First-principles data

At the r²SCAN level, orthorhombic intermetallic NiCu3 (Pnma) shows a (ρλ)_max (worst transport axis) of 10.4 ×10⁻¹⁶ Ω m².
According to r²SCAN, rhombohedral intermetallic Ca2Mg3Ga (R-3m) has a (ρλ)_max (worst transport axis) of 15.5 ×10⁻¹⁶ Ω m².
At the r²SCAN level, tetragonal intermetallic Rh2FeSn (I4/mmm) shows a (ρλ)_max (worst transport axis) of 23.2 ×10⁻¹⁶ Ω m² and a transport spin polarization Pt of 69 %.
According to r²SCAN, tetragonal yttrium chromium platinum silicide Y2CrPt3Si4 (P-4m2) has a (ρλ)_max (worst transport axis) of 221 ×10⁻¹⁶ Ω m².
At the r²SCAN level, Li2NbO3 (Immm) shows a (ρλ)_max (worst transport axis) of 160 ×10⁻¹⁶ Ω m².
At the r²SCAN level, tetragonal intermetallic Zr4ZnSn (P4/mcc) shows a (ρλ)_max (worst transport axis) of 19.1 ×10⁻¹⁶ Ω m².
At the r²SCAN level, orthorhombic yttrium gold carbide Y3AuC (Pnma) shows a (ρλ)_max (worst transport axis) of 45.2 ×10⁻¹⁶ Ω m² and a transport spin polarization Pt of -7 %.
At the r²SCAN level, tetragonal europium zinc silicide EuZn2Si2 (I4/mmm) shows a (ρλ)_max (worst transport axis) of 33.3 ×10⁻¹⁶ Ω m² and a transport spin polarization Pt of -15 %.
At the r²SCAN level, monoclinic hafnium zirconium silicide Hf3Zr2Si4 (P21/c) shows a (ρλ)_max (worst transport axis) of 26.4 ×10⁻¹⁶ Ω m².
According to r²SCAN, orthorhombic chromium rhodium telluride Cr2RhTe4 (Fdd2) has a (ρλ)_max (worst transport axis) of 81.7 ×10⁻¹⁶ Ω m² and a transport spin polarization Pt of 90 %.
At the r²SCAN level, orthorhombic intermetallic RhZn2 (Fddd) shows a (ρλ)_max (worst transport axis) of 17.7 ×10⁻¹⁶ Ω m².
At the r²SCAN level, tetragonal intermetallic Pd12PtIn3 (P4/mmm) shows a (ρλ)_max (worst transport axis) of 19.8 ×10⁻¹⁶ Ω m².
At the r²SCAN level, orthorhombic titanium vanadium boride Ti2V3B6 (Cmmm) shows a (ρλ)_max (worst transport axis) of 34.3 ×10⁻¹⁶ Ω m².
According to r²SCAN, Ag7Zn5In (Imm2) has a (ρλ)_max (worst transport axis) of 14.6 ×10⁻¹⁶ Ω m².
According to r²SCAN, tetragonal calcium nickel phosphide Ca2Ni6P5 (I4/mmm) has a (ρλ)_max (worst transport axis) of 19.0 ×10⁻¹⁶ Ω m².
At the r²SCAN level, tetragonal yttrium hafnium germanide Y2HfGe2 (P4/mbm) shows a (ρλ)_max (worst transport axis) of 44.3 ×10⁻¹⁶ Ω m² and a transport spin polarization Pt of 6 %.
According to r²SCAN, rhombohedral intermetallic Na2Li5Sn4 (R-3m) has a (ρλ)_max (worst transport axis) of 489 ×10⁻¹⁶ Ω m².
According to r²SCAN, monoclinic yttrium aluminum silicide Y2AlSi (P21/m) has a (ρλ)_max (worst transport axis) of 176 ×10⁻¹⁶ Ω m².
According to r²SCAN, Mg2Rh9Zn (P4/mmm) has a (ρλ)_max (worst transport axis) of 8.30 ×10⁻¹⁶ Ω m².
According to r²SCAN, tetragonal calcium chromium rhodium phosphide CaCrRhP2 (I-4m2) has a (ρλ)_max (worst transport axis) of 62.6 ×10⁻¹⁶ Ω m².
According to r²SCAN, tetragonal intermetallic TaAuAl (P4/nmm) has a (ρλ)_max (worst transport axis) of 31.3 ×10⁻¹⁶ Ω m².
At the r²SCAN level, orthorhombic intermetallic CaAl2 (Imma) shows a (ρλ)_max (worst transport axis) of 41.0 ×10⁻¹⁶ Ω m².
According to r²SCAN, CaPd2Ga3 (P6/mmm) has a (ρλ)_max (worst transport axis) of 11.6 ×10⁻¹⁶ Ω m².
At the r²SCAN level, rhombohedral intermetallic CuAu2Zn4 (R-3m) shows a (ρλ)_max (worst transport axis) of 13.9 ×10⁻¹⁶ Ω m².
According to r²SCAN, YAgZn11 (C2/m) has a (ρλ)_max (worst transport axis) of 17.0 ×10⁻¹⁶ Ω m².
According to r²SCAN, Zr5Si3 (I4/mcm) has a (ρλ)_max (worst transport axis) of 38.0 ×10⁻¹⁶ Ω m².
According to r²SCAN, hexagonal intermetallic ScAgSn (P-62m) has a (ρλ)_max (worst transport axis) of 91.4 ×10⁻¹⁶ Ω m².
According to r²SCAN, hexagonal intermetallic Zr9Mo4Rh (P63/mmc) has a (ρλ)_max (worst transport axis) of 25.8 ×10⁻¹⁶ Ω m².
At the r²SCAN level, La2TcPt3Si4 (P-4m2) shows a (ρλ)_max (worst transport axis) of 67.0 ×10⁻¹⁶ Ω m².
At the r²SCAN level, monoclinic intermetallic RhPd4Au (C2/m) shows a (ρλ)_max (worst transport axis) of 12.2 ×10⁻¹⁶ Ω m² and a transport spin polarization Pt of 25 %.
At the r2SCAN+rVV10 level, Ca2ZnSb (Amm2) shows a (ρλ)_max (worst transport axis) of 200 ×10⁻¹⁶ Ω m².
At the r²SCAN level, orthorhombic Fe2GdAsN (Cmcm) shows a (ρλ)_max (worst transport axis) of 78.9 ×10⁻¹⁶ Ω m².